Computed values

natrite (disodium carbonate), under biaxial strain of +1.2% in the (001) plane; DFT (PBE); strain energy E_s: 0.957 meV/atom; mean in-plane normal stress in the tension-positive convention: 1.268 GPa
ordered Si1.5Ge0.5C (space group Cc), under biaxial strain of -2.4% in the (001) plane; r2SCAN meta-GGA; strain energy E_s: 21.45 meV/atom; mean in-plane normal stress in the tension-positive convention: -11.22 GPa
AlGa2N3 (space group Imm2), under biaxial strain of +1.5% in the (001) plane; rev-vdW-DF2; strain energy E_s: 3.788 meV/atom; mean in-plane normal stress in the tension-positive convention: 3.707 GPa
trigonal K1.5Na0.5CrO4, [0001] axis strained uniaxially by -2%; SevenNet-l3i5 (machine-learned potential); strain energy E_s: 1.244 meV/atom; σ (uniaxial, tension positive): -1.228 GPa